## Nb2V5Cu3 (Pmm2, no. 25)
r²SCAN results
maximum local moment m_max: 1.05 Bohr magnetons
magnetization: 0.00 T
unsigned degree of spin polarisation at EF: 3 %

## La3Cr2N6 (I4/mmm, no. 139)
GGA-PBEsol results
net magnetic moment μ: 0.00 μB/atom